Within r2SCAN+rVV10, O-deficient, Ba-doped monoclinic Hf0.75Zr0.25O2 (P21/c), 3.12% of cation sites holding Ba and 1.56% of O sites empty for charge neutrality (stress-free, one quasi-random Hf23Zr8BaO63 cell) (remark: not checked against measurements) is found to have an energy relative to the polar orthorhombic Pca2_1 phase of -25.7 meV per formula unit.

the aqueous cleavage of the Si-C bond of SiF3-C2H5 (a cluster model of a low-k film, as made or after a plasma) by HF (3 further explicit waters, etchant at 1 mol/L, associative path) was studied in ωB97M-V/SMD//B3LYP-D4 (remark: this method missed its lab check), where its electronic part (gas phase) of the Gibbs activation barrier at 25 °C equals 121.4 kJ/mol, its ΔΔG‡_solv (continuum model, 25 °C) equals -35.0 kJ/mol, its zero-point correction to the Gibbs free energy barrier at 25 °C equals -0.8 kJ/mol, its ΔH_therm contribution to ΔG‡(25 °C) equals 0.0 kJ/mol and its activation entropy term −TΔS‡ at 25 °C equals 50.9 kJ/mol.

[Rh(CH3N5)(OH)(H2O)4]2+ in water (octahedral, singlet, ligand bound by 1 ring N, protonated at ring N; ligand, in any protonation state: 5-aminotetrazolate) was studied in B3LYP-D4/C-PCM with 12 explicit outer waters, where its ⟨r(Rh–N_ring)⟩ equals 2.009 Å, its average rhodium–hydroxide bond distance equals 2.009 Å, its average rhodium–water bond length equals 2.075 Å, its number of H-bonds donated to outer-shell waters equals 11 and its nHB accepted from outer-shell waters equals 3.

An O atom (bonded to 2 In and 2 Zn; 2.50 Å from the defect) at an O vacancy (charge +2; the missing O was bonded to 4 Zn; nearest metals Zn at 2.0 Å, Zn at 2.1 Å, Zn at 2.3 Å, Zn at 2.5 Å and Zn at 3.3 Å) in amorphous In-Zn mixed oxide with a molar In-to-Zn ratio of 1:5 was studied in HSE06 on r2SCAN geometries (remark: such values missed their lab check; a learned potential made the glass; includes a lasting rearrangement of the glass), where its ¹⁷O quadrupole coupling C_Q (eQV_zz/h) equals 3.25 MHz.

gaseous NbCl5(PMe3)⁻ (doublet, anion of: pentachloro(trimethylphosphine)niobium) was studied in ωB97X-D3(BJ), where its net atomic charge of niobium in the Hirshfeld scheme equals 0.51 e, its minimum Hirshfeld atomic charge q(Cl) equals -0.35 e, its most positive Cl net atomic charge by Hirshfeld partitioning equals -0.27 e, its Hirshfeld fragment charge of PMe3 equals 0.07 e, its Hirshfeld spin population on the Nb atom equals 0.78 and its lowest spin population on an individual chlorine atom from Hirshfeld analysis equals 0.00.

C_i-S_C in 4H-SiC (4H polytype, charge +1, C1 symmetry, local vibrational mode: the 2nd highest of 2 found about its light atoms, mainly a stretch of Si-C) was studied in RPBE at r2SCAN's lattice (remark: may lie within the host's longitudinal optical band), where its harmonic frequency equals 958 cm⁻¹.

Within DD-r2SCAN, Ge on La's site next to interstitial O in hexagonal La2O3 (P-3m1) (in its lowest form at each charge) (remark: not checked against measurements) is found to have a min eig(Pij), elastic dipole tensor, q = -1, EF − E_VBM = 0 (positive for expansion) of -0.5 eV, a middle eigenvalue of the elastic dipole tensor, charge state -1, EF at the valence band maximum (positive for lattice expansion) of 0.0 eV and a largest principal value of the elastic dipole tensor in charge state -1 with the Fermi level at the VBM (positive for lattice expansion) of 8.4 eV.

F⁻-induced Nb–N scission under aqueous conditions in the NbO(OH)2-NHNbO(OH)2 cluster model of an oxidized niobium nitride surface (3 further explicit waters, etchant at 1 mol/L, a path on which the metal first binds the new group) was studied in LC-ωPBE-D3(BJ)/SMD//B3LYP-D4 (remark: this method missed its lab check; includes the metal's uptake of water; the metal may hold too few waters; forms with a further bridge, which can be much lower, were left out), where its ΔGRC relative to isolated reactants (T = 25 °C) equals -76.1 kJ/mol, its first transition-state free energy referenced to the reactants at infinite separation (niobium–fluorine bond formation, 25 °C) equals -55.3 kJ/mol, its ΔG(isolated reactants → transition state 2) for cleavage of the Nb–N bond at 25 °C equals -66.6 kJ/mol and its Gibbs energy ΔG of the post-reactive complex relative to the reactants at infinite separation (25 °C) equals -144.8 kJ/mol.

An H atom (of a hydroxyl; nearest O at 1.023 and 3.11 Å; its O has Zn at 1.95 Å (which has 4 O), Zn at 1.99 Å (4 O), Zn at 2.10 Å (4 O); H at 1.264 Å) at two interstitial H from a split H2 (charge 0; as one H on metal and a hydroxyl; the metals nearest to either H are In at 1.9 Å, Zn at 2.4 Å, Zn at 2.4 Å, Zn at 2.5 Å and Zn at 2.5 Å) in amorphous In-Ga-Zn oxide (In:Ga:Zn = 2:1:2) was studied in LAK on r2SCAN geometries (remark: such values missed their lab check, which had only other elements; a learned potential made the glass), where its C_Q(²H) equals 0.157 MHz and its asymmetry ηQ of the quadrupole coupling tensor equals 0.05.

Y on W's site in amorphous W50Si20N30 (mean over sites) was studied in r2SCAN meta-GGA (remark: not checked against measurements; a learned potential made the glass; the glass settled further at some sites), where its substitution energy relative to bulk Y and bulk W equals -0.52 eV.

Te-substituted AlN (P63mc, N-site dopant fraction 1.39%, dopant density 6.7×10²⁰ cm⁻³) (periodic array of neutral dopants, at the undoped r2SCAN lattice, site symmetry m, no spin-orbit coupling) was studied in TASK on r2SCAN geometries (remark: not checked against measurements), where its Te share of the CB edge equals 0.4 % and its CBM exchange splitting ΔEex (minority − majority) equals -0.169 eV.

One impact of a neutral 50 eV Ar atom on clean TiN(100) (incident along the normal, aimed at a point 0.1 Å from the highest atom, which is N, on a line that passes 0.10 Å from N at the top and 0.10 Å from Ti 2.2 Å below the top, slab at 0 K, depths below the host's highest atom, negative above it) was studied in r2SCAN molecular dynamics (remark: one trajectory, not a mean), where its projectile depth at 0.8 fs equals -3.57 Å, its projectile depth at 5 fs equals -2.92 Å, its projectile depth at 9.2 fs equals -2.27 Å, its projectile depth at 13.5 fs equals -1.62 Å, its projectile depth at 18.4 fs equals -0.99 Å and its projectile depth at 20.7 fs equals -0.74 Å.

the surface reaction MoO(OH)Cl2* → MoOCl2* + OH* on tetragonal MoSi2(110) (Mo/Si termination) was studied in rev-vdW-DF2 (remark: this method missed its lab check), where its activation energy from the adsorbed reactant equals 0.70 eV.

Within DFT (PBEsol), magnesium cluster containing 4 atoms, supported on molybdenum(110) (lowest form found, unreacted with the surface) (remark: the same calculation in r2SCAN+rVV10 missed its lab check; a larger cell may hold a lower, longer shape) is found to have an energy gain per atom on clustering of isolated adatoms (positive if clustering is favourable) of 0.09 eV, a detachment energy of one atom to an isolated adatom of 0.13 eV, a ΔE per atom relative to bulk metal of -0.58 eV, an average energy per atom needed to remove all atoms of the cluster from the surface to vacuum as free atoms of 2.30 eV and an energy required to break up into separate 2- and 2-atom clusters on the surface of 0.17 eV.

Within r2SCAN ΔSCF, Sr_Hf-F_O in monoclinic HfO2 (charge -1, on the O site with 3 Hf at 2.04 to 2.14 Å, atom: Hf with 6 O at 2.04 to 2.22 Å and 1 F at 2.07 Å, 2.1 Å from the defect) (remark: such values missed their lab check, which had only other elements; the frozen core may make Hf's shifts 10 to 20% too large) is found to have a change in hafnium 4f binding energy from its perfect-crystal value of 0.11 eV, a Hf 4f initial-state CLS vs. defect-free bulk of 0.08 eV and a final-state contribution to the Hf 4f core-level shift relative to the perfect crystal of 0.03 eV.

Si–Ge bond cleavage in Si(GeH3)(OH)2-GeH3 (a cluster model of SiGe) by F⁻ in aqueous solution (no further explicit waters, etchant at 1 mol/L, associative path) was studied in ωB97M-V/C-PCM//B3LYP-D4 (remark: this method missed its lab check; with so few waters the barrier may be far off; ωB97M-V's barriers for Ge and SiGe are far above those from measured etch rates), where its activation free energy at 25 °C (largest rise from the reactants or any earlier minimum) equals 18.0 kJ/mol and its log10 k (Eyring, per bond, k in s⁻¹, 25 °C, 1 M etchant) equals 9.6.